* Zr3PdPt3As4 (Cm): DFT-PBEsol theoretical Eg 0.6 eV